Calculated properties

CH3OH(ads) → CH2OH(ads) + H(ads) on Mo(110) at a CO precoverage of 7.1 nm⁻², cell cross-section 1.12 nm^2
functional: r2SCAN+rVV10//rev-vdW-DF2
remark: the same calculation in rev-vdW-DF2 missed its lab check on clean surfaces' barriers
reaction barrier measured from the adsorbed reactant: 0.71 eV
reverse activation energy relative to the separately adsorbed products: 0.86 eV
change in transition-state energy from the clean surface, with both energies relative to the gas: -0.31 eV

O abstraction from HCOOH* forming CHOH* and O* on Ir(111) functionalized with 1.9 acac per nm², 1.61 nm² cell, acac: acetylacetonate
functional: RPBE//rev-vdW-DF2
reaction barrier measured from the adsorbed reactant: 1.09 eV
reverse activation energy relative to the separately adsorbed products: 0.78 eV

AlH(CH3)2I* → AlH(CH3)I* + CH3* on the Al/Cu-terminated θ-CuAl2(101) surface
functional: RPBE//rev-vdW-DF2
remark: a bond is so stretched that an adsorbate may be little more than its pieces; the surface itself rearranges; the barrier may be far too high, as the path may not begin at the reactant's lowest pose
reaction barrier measured from the adsorbed reactant: 0.95 eV

RuCl4(a) → RuCl3(a) + Cl(a) on RuAl(110)-Al/Ru
functional: r2SCAN+rVV10//rev-vdW-DF2
remark: the same calculation in rev-vdW-DF2 missed its lab check; may be bound too weakly, as this method favours another spin; it probably has a faster way to split; the slab's lower magnetic state isn't used
reaction barrier measured from the adsorbed reactant: 0.47 eV
apparent activation energy relative to the gas-phase reactant: -5.85 eV

reaction RuO(cymene)* → Ru(cymene)* + O* on Ru(10-11), cymene: p-cymene
functional: r2SCAN+rVV10//rev-vdW-DF2
remark: the same calculation in rev-vdW-DF2 missed its lab check; an adsorbate's ring lies on the surface, and has nearly left its metal
reaction barrier measured from the adsorbed reactant: 0.43 eV

reaction Al(CH3CH(CH2)CH3)3Cl* → Al(CH3CH(CH2)CH3)2Cl* + CH3CH(CH2)CH3* on Al/Cu-terminated η2-CuAl(001) (axes b < c < a)
functional: rev-vdW-DF2
remark: this method missed its lab check
reaction barrier measured from the adsorbed reactant: 0.73 eV

(CH3)3CNH2(ads) → CH3C(CH2)(CH3)NH2(ads) + H(ads) on MeCp-covered Rh(111) (1.9 MeCp/nm²), cell cross-section 1.57 nm^2
functional: rev-vdW-DF2
remark: this method missed its lab check on clean surfaces' barriers
reaction barrier measured from the adsorbed reactant: 0.83 eV

the reaction Ni(Cp)* → Ni* + (Cp)* on Al-terminated NiAl(100)
functional: r2SCAN+rVV10//rev-vdW-DF2
remark: the same calculation in rev-vdW-DF2 missed its lab check; a much lower path may exist; the saddle is mainly another motion than the bond's breaking
reaction barrier measured from the adsorbed reactant: 1.28 eV

dissociation of adsorbed cyclo[CH(SiI3)CHCHCHCH] into adsorbed Cp and adsorbed SiI3 on Si/Ti-terminated C54 TiSi2(131), with axes a < b < c
functional: optB88-vdW//rev-vdW-DF2
remark: the same calculation in rev-vdW-DF2 missed its lab check; it probably has a faster way to split
reaction barrier measured from the adsorbed reactant: 0.06 eV
apparent activation energy relative to the gas-phase reactant: -2.34 eV

reaction Ti(N(CH3)2)2Cl* → Ti(N(CH3)2)Cl* + N(CH3)2* on N/Ti-terminated TiN(100)
functional: optB88-vdW//rev-vdW-DF2
remark: the same calculation in rev-vdW-DF2 missed its lab check
reaction barrier measured from the adsorbed reactant: 1.50 eV

elementary step SiH2CH3* → CH3* + SiH2* over silicon-terminated ZrSi2(021) indexed with c < a < b
functional: optB88-vdW//rev-vdW-DF2
remark: the same calculation in rev-vdW-DF2 missed its lab check; the barrier may be too low, as DFT didn't follow the whole path; a much lower path may exist
reaction barrier measured from the adsorbed reactant: 1.72 eV

reaction AlBr2* → AlBr* + Br* on Al-terminated D023-ZrAl3(110)
functional: optB88-vdW//rev-vdW-DF2
remark: the same calculation in rev-vdW-DF2 missed its lab check
reaction barrier measured from the adsorbed reactant: 0.23 eV

elementary step SiOCH(CH3)2* → CH3CH(CH3)O* + Si* over the Ti5Si3(0001) facet terminated by both silicon and titanium
functional: optB88-vdW//rev-vdW-DF2
remark: the same calculation in rev-vdW-DF2 missed its lab check; the program warned about an electronic state
reaction barrier measured from the adsorbed reactant: 0.30 eV

reaction AlH3(N(CH3)3)* → AlH3* + N(CH3)3* on Al/Sc-terminated Al3Sc(111) precovered with 2.5 (MeCp) per nm², cell cross-section 2.03 nm^2
functional: r2SCAN+rVV10//rev-vdW-DF2
remark: the same calculation in rev-vdW-DF2 missed its lab check on clean surfaces' barriers; the surface itself rearranges; the layer rearranges into a higher form than its reference, and a lower one may exist; it may split as it lands; may include a further rebuilding of the surface
reaction barrier measured from the adsorbed reactant: 0.58 eV

SiH2Cl2(ads) → SiH2Cl(ads) + Cl(ads) on Si-terminated TaSi2(10-12), N(CH3)2-precovered at 3.9 nm⁻², cell cross-section 1.53 nm^2
functional: r2SCAN+rVV10//rev-vdW-DF2
remark: the same calculation in rev-vdW-DF2 missed its lab check on clean surfaces' barriers; an adsorbed state may be short-lived; it may split as it lands; the layer rearranges into a higher form than its reference, and a lower one may exist; further bonds break past the saddle
reaction barrier measured from the adsorbed reactant: 0.95 eV

SiH3CH3(ads) → SiH2CH3(ads) + H(ads) on Si-terminated Mo3Si(110), N(CH3)2-precovered at 3.7 nm⁻², cell cross-section 1.35 nm^2
functional: RPBE//rev-vdW-DF2
remark: the layer rearranges into a higher form than its reference, and a lower one may exist; the search may have missed a lower arrangement of the layer
reaction barrier measured from the adsorbed reactant: 0.30 eV
reverse activation energy relative to the separately adsorbed products: 0.28 eV
apparent activation energy relative to the gas-phase reactant: -0.07 eV
change in transition-state energy from the clean surface, with both energies relative to the gas: 0.37 eV

the reaction SiH(CH3)3* → SiH(CH3)2* + CH3* on Cu(111)
functional: rev-vdW-DF2
remark: this method missed its lab check; a lower path, on which other bonds change too, may exist; only an estimate, as no saddle converged
reaction barrier measured from the adsorbed reactant: 1.16 eV
apparent activation energy relative to the gas-phase reactant: 0.61 eV